{"compound": "monoclinic LiMgCl₂Br(100) surface", "space_group": "P2₁/m", "system": "film 12.5 angstroms in thickness", "method": "rVV10", "EA [eV]": 2.82}